Computed values

| Formula | Symmetry | System | Method | Remark | Result |
|---|---|---|---|---|---|
| ScB12 | Fm-3m | - | SCAN | - | near-Fermi-level density of states (DOS, window half-width ≈ 0.4 eV) 0.077 states/eV per atom |
| tetragonal GdAgOS | P4/nmm | in the GdAgOSe lattice | GGA-PBEsol | - | direction-averaged hole mass mh (harmonic mean) 0.534 m_0; largest atomic spin magnetic moment 6.853 Bohr magnetons |
| trigonal Pt2Mg3 | P-3m1 | - | HSE | - | near-Fermi-level density of states (DOS, window half-width ≈ 0.2 eV) 0.312 states/eV per atom; G_VRH 35.62 GPa; polycrystalline Young's modulus (Hill) 94.47 GPa; c11 134.6 GPa; c12 70.76 GPa; c13 60.41 GPa |
| rhombohedral C4Cl3CoO4Si | R3 | -1.5% axial strain in the [11-20] direction | r2SCAN+D3(BJ) | - | atomic volume 19 Å3/atom |
| Cs2K2Zn4Sb3P | Cm | +2.4% uniaxial strain along [001] | AK13 | - | calculated E_gap 0.5 eV |
| hexagonal Hf5Ge3 | P6_3/mcm | external pressure of 16 GPa | GGA-PBEsol | - | near-Fermi-level density of states (DOS, window half-width ≈ 0.4 eV) 0.439 states/eV per atom |
| rhombohedral Pb4CdS3Se2 | R3m | (11-20) in-plane biaxial strain of -0.75% | r²SCAN | - | E_strain 0.876 meV atom⁻¹; average in-plane stress (σxx + σyy)/2 (tensile > 0) -0.661 GPa |
| orthorhombic RbLi2BrCl2 | Immm | -0.8% axial strain in the [010] direction | DFT-LDA | doubtful | direction-averaged hole mass mh (harmonic mean) 0.995 m_0 |
| orthorhombic C2H3N5O2 | P2_12_12_1 | - | HISS | - | calculated E_gap 5.5 eV |
| orthorhombic TaW3Cu2 | Cmmm | uniaxial [010] strain of +3%, laterally clamped | HSE | - | calculated E_gap 0.0 eV |
| rhombohedral Fe4CoSi2 | R-3m | in the Fe4CoGe2 lattice | r²SCAN | - | net magnetic moment μ 1.3 μB per atom |
| SiGeO4 | P21/c | - | SCAN | doubtful: it includes the strain energy of another functional's geometry | formation enthalpy -2.4 eV per atom |
| monoclinic Pb3As2O8 | C2/m | - | TM | - | calculated E_gap 3.3 eV |
| rhombohedral H4MnAs3NS6 | R3 | (0001) in-plane biaxial strain of +0.75% | r2SCAN0 | - | net magnetic moment μ 0.3 μB per atom |
| orthorhombic Ga4N2PAs | Pmm2 | - | r2SCAN+D3(BJ) | - | atomic volume 20 Å3/atom |
| orthorhombic La2YSbAs | Pmc2_1 | - | GGA-PBEsol | - | formation enthalpy -1.2 eV per atom |